## gas-phase ion-pair formation e⁻ + TiF4(SMe2) → TiF4⁻ + Me2S⁺ + e⁻
PBE0-D3(BJ)//ωB97X-D3(BJ) results
remark: not checked against measurements
thermochemical threshold energy at 0 K: 7.41 eV

## electron-induced loss of a singly charged hydrogen cation from gas-phase GaH2F leaving neutral GaHF and 2 free electrons
r2SCAN-D4//ωB97X-D3(BJ) results
remark: not checked against measurements
thermochemical threshold energy at 0 K: 16.81 eV

## wurtzite Al0.75Sc0.25N:Hf with 6.25% cation-site substitution and 2.08% of cation sites vacant for charge compensation, (0001) film at +1% biaxial strain, one quasi-random Al32Sc12Hf3N48 cell
DFT (PBEsol) results
remark: the same calculation in r2SCAN+rVV10 missed its lab check
optical permittivity perpendicular to c: 5.45
optical permittivity along c: 5.87

## fluorinated monoclinic HfO2(-111), with 18.3 F per nm², etch step *HfF4 + *O + HF(g) + HF(g) → *HfF4-F + *O-H + HF(g) (HF splitting its H-F bond over HfF4 and O, with a second HF as the proton's relay), at a site where one Hf atom starts bonded to O at 1.96, O at 1.98, O at 2.22, F at 2.01, F at 2.05, F at 2.14, F at 2.34 Å, 1.31 nm² cell
r2SCAN+rVV10 results
remark: the surface is metastable, as it has a lower form
Bader charge of the reacting Hf atom at the transition state: 2.84 e
Bader charge of the reacting O atom at the transition state: -1.34 e

## bilayer van der Waals heterostructure of SnS2 on ZrS2 in the antiparallel AbC AcB configuration, sites lettered from the bottom, anions in capitals, strained to a common lattice
r2SCAN+rVV10 results
remark: not checked against measurements
interlayer spacing between the facing atomic planes: 3.030 Å
electrostatic potential step (vacuum above minus below): 31.9 mV
interlayer shear mode of rigid layers: 19.1 cm-1
interlayer breathing mode of rigid layers: 36.1 cm-1
electron transfer from the lower layer to the upper: -0.38 ×10¹² cm⁻²

## a 3-atom Cu cluster on monolayer WS2, lowest form found, unreacted with the surface
r2SCAN+rVV10 results
remark: this method missed its lab check; the program warned about an electronic state
binding energy per atom against isolated adatoms (positive if bound): 0.66 eV
energy to detach one atom as an isolated adatom: 1.08 eV
energy per atom relative to the bulk metal: 2.03 eV
binding energy per atom against free atoms (positive if bound): 2.10 eV

## clean Ru(0001) vs. SiOCH modelled as methylated a-SiO2 with 2.8 Si-CH3/nm² and 1.4 OH/nm², initial uptake of (ethylcyclopentadienyl)(pyrrolyl)ruthenium after the inhibitor acetic acid (100 Pa; a layer with a one-molecule gap in each cell wherever it stays, which leaves SiOCH with none), precursor at 10 Pa
transition-state theory on r2SCAN+rVV10 (no better than guessing on published processes) results
remark: this method missed its lab check on sticking probabilities; first steps on ideal surfaces, not a film's selectivity; one patch of a glass that a learned potential made; the slab may have a lower form; this approach missed its lab check on selectivity; uptake on Ru(0001) is rough
log10 of the uptake rate on Ru(0001) over that on SiOCH (150 °C): -2.8
log10 of the uptake rate on Ru(0001) over that on SiOCH (250 °C): -3.2
log10 of the uptake rate on Ru(0001) over that on SiOCH (350 °C): -3.4

## Ru(cymene)(chd) adsorbed on Ru(0001), chd: 1,3-cyclohexadiene, cymene: p-cymene
r2SCAN+rVV10//rev-vdW-DF2 results
remark: the same calculation in rev-vdW-DF2 missed its lab check
adsorption energy (negative if bound): -2.34 eV
formation energy (against Ru(s), CH4(g) and H2(g)): 15.53 eV